{"formula": "eta-Al2NiTi3N", "xc": "r2SCAN", "phonon contribution to the Helmholtz free energy (T = 50 K) [meV per atom]": 56, "phonon contribution to the Helmholtz free energy (T = 100 K) [meV per atom]": 55, "phonon contribution to the Helmholtz free energy (T = 200 K) [meV per atom]": 47, "phonon contribution to the Helmholtz free energy (T = 298 K) [meV per atom]": 30, "phonon contribution to the Helmholtz free energy (T = 600 K) [meV per atom]": -60, "phonon contribution to the Helmholtz free energy (T = 1000 K) [meV per atom]": -236}
{"formula": "RhLaBa3O6", "sg": "R-3c", "case": "at a temperature of 600 K", "xc": "r2SCAN", "median phonon mean free path for heat conduction [nm]": 13, "median v_g (heat carriers) [km s⁻¹]": 2.5, "median relaxation time τ of the heat carriers [ps]": 4.2}
{"formula": "MgF2", "sg": "Pa-3", "case": "at 600 K", "xc": "r2SCAN", "wavenumber below which modes carry 50% of the heat in a polycrystal with 100 nm grains [1/cm]": 154, "wavenumber below which modes carry 90% of the heat in a polycrystal with 100 nm grains [1/cm]": 378}
{"formula": "PdNi8", "sg": "I4/mmm", "xc": "PBEsol", "room-temperature resistivity [μΩ·cm]": 2.1}
{"formula": "WCa2SrO6", "sg": "R3", "xc": "r2SCAN", "static relative permittivity": 14.4}
{"formula": "VAg3Se3S", "sg": "R3m", "xc": "r2SCAN and r2SCAN+rVV10", "electronic dielectric constant": 6.09, "lattice contribution to the permittivity ε_latt": 0.56, "refr. index": 2.47, "birefringence Δn": 0.052, "sub-bandgap reflectance": 0.179, "high-frequency polarizability α_∞ [Å³ per formula unit]": 33.0}
{"formula": "In2Ag2SeS3", "sg": "C2", "xc": "HSE06 with spin–orbit coupling", "undoped electrical conductivity over relaxation time at 900 K [×10¹⁸ per Ω m s]": 0.0012}
{"formula": "PdRuZr2Sb2", "sg": "I-42d", "xc": "r2SCAN", "elastic tensor component C11 [GPa]": 218, "elastic tensor component C12 [GPa]": 101, "elastic tensor component C13 [GPa]": 101, "elastic tensor component C33 [GPa]": 223, "elastic tensor component C44 [GPa]": 67.3, "elastic tensor component C66 [GPa]": 65.4}